{"compound": "Mo2N", "space_group": "R-3m", "system": "on the lattice of Ti2N", "method": "SCAN", "density of states within about 0.2 eV of the Fermi level [states/eV per atom]": 0.590, "mean Fermi velocity [10⁵ m/s]": 4.907}
{"compound": "orthorhombic Mo3Co", "space_group": "Cmmm", "method": "LDA", "remark": "doubtful", "density of states within about 0.2 eV of the Fermi level [states/eV per atom]": 0.713}
{"compound": "orthorhombic RuCoNiSi6", "space_group": "Imm2", "system": "+4.5% shear deformation between [100] and [001]", "method": "LDA", "density of states within about 0.2 eV of the Fermi level [states/eV per atom]": 0.343, "energy relative to the unstrained cell [meV/atom]": 3.362, "shear stress [GPa]": 1.775}
{"compound": "tetragonal Mn2CoGaN", "space_group": "P4/mmm", "system": "+6.75% shear deformation between [100] and [001]", "method": "PBEsol", "density of states within about 0.2 eV of the Fermi level [states/eV per atom]": 0.876, "spin polarisation near the Fermi level [%]": -5.27, "largest spin moment on one atom [μB]": 1.672}
{"compound": "orthorhombic Fe2Co3Ni3", "space_group": "Pmmm", "method": "PBE", "density of states within about 0.2 eV of the Fermi level [states/eV per atom]": 0.824, "spin polarisation near the Fermi level [%]": -60.63, "largest spin moment on one atom [μB]": 2.737}
{"compound": "tetragonal LaLuTi2O6", "space_group": "P4/mmm", "system": "constrained to the LaLuAl2O6 lattice", "method": "PBE", "density of states within about 0.2 eV of the Fermi level [states/eV per atom]": 0.346}
{"compound": "hexagonal MnNiP", "space_group": "P-62m", "system": "(0001) in-plane biaxial strain of +1.5%", "method": "RPBE", "density of states within about 0.2 eV of the Fermi level [states/eV per atom]": 0.639, "spin polarisation near the Fermi level [%]": -69.07, "largest spin moment on one atom [μB]": 2.270}
{"compound": "rhombohedral BiRuO3", "space_group": "R3c", "system": "uniaxial [0001] strain of +2.4%, laterally clamped", "method": "r2SCAN", "density of states within about 0.2 eV of the Fermi level [states/eV per atom]": 0.657, "energy relative to the unstrained cell [meV/atom]": 1.731, "uniaxial stress, positive in tension [GPa]": 2.316}
{"compound": "orthorhombic YGa3N4", "space_group": "Pmmm", "system": "constrained to the YIn3N4 lattice", "method": "RPBE", "remark": "doubtful", "density of states within about 0.2 eV of the Fermi level [states/eV per atom]": 0.137}
{"compound": "WReS4", "space_group": "P-6m2", "method": "PBE", "density of states within about 0.2 eV of the Fermi level [states/eV per atom]": 0.586}
{"compound": "hexagonal ZnSnN2", "space_group": "P-6m2", "method": "PBE+D3(BJ)", "density of states within about 0.2 eV of the Fermi level [states/eV per atom]": 0.257, "mean Fermi velocity [10⁵ m/s]": 3.001}
{"compound": "SnSi4CGe4", "space_group": "R3m", "system": "at 3 GPa", "method": "vdW-DF2", "density of states within about 0.2 eV of the Fermi level [states/eV per atom]": 0.060}
{"compound": "BaSrZrNbO6", "space_group": "P4mm", "system": "+2.4% biaxial strain in the (100) plane", "method": "PBE", "density of states within about 0.2 eV of the Fermi level [states/eV per atom]": 0.250, "energy relative to the unstrained cell [meV/atom]": 15.60, "mean in-plane stress, positive in tension [GPa]": 7.233}
{"compound": "TaAsCl", "system": "2D slab, uniaxially strained by +3.2% along a shortest lattice vector, transverse dimensions unchanged", "method": "PBEsol", "density of states within about 0.2 eV of the Fermi level [states/eV per atom]": 0.605, "uniaxial stress, positive in tension [N/m]": 1.222}
{"compound": "1T-RhTe2", "space_group": "P-3m1", "system": "+2.4% (0001) biaxial strain, out-of-plane dimension fixed", "method": "PBEsol", "density of states within about 0.2 eV of the Fermi level [states/eV per atom]": 0.565, "mean Fermi velocity [10⁵ m/s]": 5.998, "energy relative to the unstrained cell [meV/atom]": 14.24, "mean in-plane stress, positive in tension [GPa]": 3.688}
{"compound": "CuO", "system": "2D slab", "method": "LDA", "density of states within about 0.2 eV of the Fermi level [states/eV per atom]": 0.433}
{"compound": "TiSn2SSe5", "system": "2D slab", "method": "PBE", "density of states within about 0.2 eV of the Fermi level [states/eV per atom]": 0.226}
{"compound": "HfNi2Si2", "space_group": "I4/mmm", "system": "+2% biaxial strain in the (001) plane, other dimensions held", "method": "r2SCAN", "density of states within about 0.2 eV of the Fermi level [states/eV per atom]": 0.480, "energy relative to the unstrained cell [meV/atom]": 12.36, "mean in-plane stress, positive in tension [GPa]": 7.158}
{"compound": "B1 ScN", "method": "AM05", "density of states within about 0.2 eV of the Fermi level [states/eV per atom]": 0.030, "shear modulus (Hill average) [GPa]": 166.2, "Young's modulus (Hill average) [GPa]": 393.9, "elastic constant C11 [GPa]": 422.0, "elastic constant C12 [GPa]": 101.4, "elastic constant C44 [GPa]": 170.3}
{"compound": "orthorhombic TaMo", "space_group": "Cmmm", "system": "(100) in-plane biaxial strain of +1.5%", "method": "PBE", "density of states within about 0.2 eV of the Fermi level [states/eV per atom]": 0.748, "mean Fermi velocity [10⁵ m/s]": 6.356, "energy relative to the unstrained cell [meV/atom]": 8.985, "mean in-plane stress, positive in tension [GPa]": 5.381}
{"compound": "trigonal Ge3C", "space_group": "P3m1", "method": "SCAN", "density of states within about 0.2 eV of the Fermi level [states/eV per atom]": 0.165, "mean Fermi velocity [10⁵ m/s]": 4.486}
{"compound": "LaPd2", "space_group": "P6/mmm", "system": "-2% biaxial strain in the (0001) plane", "method": "PBEsol+SOC", "density of states within about 0.2 eV of the Fermi level [states/eV per atom]": 0.688, "mean Fermi velocity [10⁵ m/s]": 3.823}
{"compound": "MnCoNi6", "space_group": "Pmm2", "system": "+1% uniaxial strain along [010]", "method": "PBEsol", "density of states within about 0.2 eV of the Fermi level [states/eV per atom]": 1.195, "spin polarisation near the Fermi level [%]": -55.80, "largest spin moment on one atom [μB]": 3.033, "energy relative to the unstrained cell [meV/atom]": 0.852, "uniaxial stress, positive in tension [GPa]": 2.504}
{"compound": "CoNiSi", "space_group": "F-43m", "system": "on the lattice of PtNiSi", "method": "LDA (VWN)", "density of states within about 0.2 eV of the Fermi level [states/eV per atom]": 1.837, "mean Fermi velocity [10⁵ m/s]": 1.729, "spin polarisation near the Fermi level [%]": -68.30, "largest spin moment on one atom [μB]": 1.348}